formula  symmetry  case  functional  remark  formation energy [eV]
trigonal Al2AsSb  #156  neutral arsenic interstitial (As_{i}), 48 atoms per supercell, pure elements as reference  PBEsol  doubtful  1.9
cubic zinc telluride (ZnTe)  #216  neutral zinc vacancy (V_{Zn}), Zn-rich limit, 32-atom supercell  PET-OMat-S (machine-learned potential)  -  2.2
M'-type yttrium orthotantalate  -  neutral tantalum-on-yttrium antisite (Ta_{Y}), 24 atoms per supercell, pure elements as reference  PET-OMat-S (machine-learned potential)  -  5.5
alpha-gallium sesquioxide  #167  neutral hydrogen at an interstitial site (H_{i}), Ga-rich limit, 40-atom supercell  PBE  -  2.0
wurtzite magnesium telluride  #186  neutral magnesium vacancy (V_{Mg}), Te-rich limit, 36-atom supercell  PBEsol  -  2.4
beta-Ge3N4  P63/m  neutral F interstitial, 28-atom cell, N-rich  SevenNet-l3i5 (machine-learned potential)  -  -0.6
Fe3Ag  Pm-3m  neutral Fe-on-Ag antisite, 32-atom cell, Fe-rich  r2SCAN  -  0.4
rhombohedral GeSb2Se4  #160  neutral germanium-on-selenium antisite (Ge_{Se}) (next to 3 Ge), 28 atoms per supercell, pure elements as reference  SevenNet-l3i5 (machine-learned potential)  doubtful: it includes the strain energy of another functional's geometry  1.2
MoRuN2  P63/mmc  neutral Ru vacancy, 32-atom cell, from the pure elements  PBEsol  -  -2.4
willemite-II trisilicon tetranitride  -  neutral silicon vacancy (V_{Si}), N-rich limit, 28-atom supercell  PBE  -  7.8
monoclinic In2GaAlN4  #4  neutral aluminum interstitial (Al_{i}), 32 atoms per supercell, pure elements as reference  PBE+D3  doubtful: it includes the strain energy of another functional's geometry  4.7
trigonal MnFeNi  #156  neutral nickel vacancy (V_{Ni}), 27 atoms per supercell, pure elements as reference  r2SCAN  doubtful: it includes the strain energy of another functional's geometry  -0.9
trigonal W4S3Se5  #156  neutral selenium-on-tungsten antisite (Se_{W}) (site 3 of 4), 36 atoms per supercell, pure elements as reference  MACE-MPA-0+D3(BJ) (machine-learned potential)  -  4.2
trigonal CdHgZnS3  #156  neutral mercury-on-zinc antisite (Hg_{Zn}), biaxially strained by +2% in the (0001) plane (ordered-cell indices), supercell of 24 atoms, chemical potentials of the pure elements  PBEsol  -  0.5
marshite (copper monoiodide)  -  neutral fluorine at an interstitial site (F_{i}), Cu-rich limit, 32-atom supercell  PET-MAD-S 1.6 (machine-learned potential)  -  -2.2
cubic silicon(IV) oxide (SiO2)  #198  neutral silicon vacancy (V_{Si}) (site 1 of 2), Si-rich limit, 24-atom supercell  PBE+D3(BJ)  doubtful: it includes the strain energy of another functional's geometry  15.2